Computed values

crystal & system & functional & remark & tungsten–hydrogen bond length [Å] & min. W-W bond distance [Å] & length of the longest tungsten–tungsten bond [Å] \\
\hline
pristine tungsten (110) substrate & surface W atom (bonded to H and 10 W; level with the adsorbate-free surface's top heavy atom; one of 4 alike) beside the adsorbed product of the step SiH3* → SiH2* + H* (earlier: SiH4 dissociates at its bond to H), θ = 0.88 nm⁻² & r2SCAN+rVV10 & the product may have lower forms & 1.89 & 2.68 & 3.17 \\